Computed values

When the N_C–P_C complex in 4H-SiC (most favourable atomic arrangement for each defect charge) is calculated with DFT-HSE06 (remark: the pair may not be bound; not checked against measurements), the ΔE_form at ε_vol = -1.5% (hydrostatic), q = +2, E_F at VBM is 197 meV, the ΔE_form at ε_vol = +1.5% (hydrostatic), q = +2, E_F at VBM is -190 meV, the ΔE_form (-2% biaxial strain, (001) plane, q = +2, E_F at VBM) is 658 meV, the ΔE_form (+2% biaxial strain, (001) plane, q = +2, E_F at VBM) is -285 meV, the ΔE_form (-1% strain, uniaxial stress ∥ [100], q = +2, E_F at VBM, most stable orientation) is 231 meV and the ΔE_form (+1% strain, uniaxial stress ∥ [100], q = +2, E_F at VBM, most stable orientation) is -24 meV.